Crystal & Space group & Theory & a-axis lattice constant [Å] & ρ [g/cm³] & Mean NN distance [Å] & Smallest interatomic separation [Å] & observed \\
\hline
AuIn2 & Fm-3m & PBE & 6.689 & 9.468 & 2.896 & 2.896 & a = 6.502 Å (fluorite), density = 10.3 g/cm³ \\